{"compound": "the third transition state in the aqueous cleavage of the Hf-N bond of HfF3-NHHf(OH)3 (a cluster model of the oxidised surface of a nitride of Hf) by HF2⁻", "system": "3 further explicit waters, etchant at 1 mol/L, a path on which the metal first binds the new group; at this point: Hf-N breaks", "method": "ωB97M-V/SMD//B3LYP-D4", "WBI(Hf–N_leaving)": 0.08, "IAO charge on the central Hf atom [e]": 1.87, "q_IAO(leaving N) [e]": -0.97}